With TASK, we obtain for an As dangling bond (backed by two Ga and one In) with added OH near the interface of Al2O3 on In0.5Ga0.5As(110) (1.0 Å into the In0.5Ga0.5As from interface 2, the lower (110) face of In0.5Ga0.5As against Al2O3) (remark: one site in one model; shallow levels aren't counted; a lower structure may be missing; the passivant also bonds to other atoms) a stable charge state q for E$_F$ anywhere in the In$_{0.5}$Ga$_{0.5}$As band gap of 0.00 e.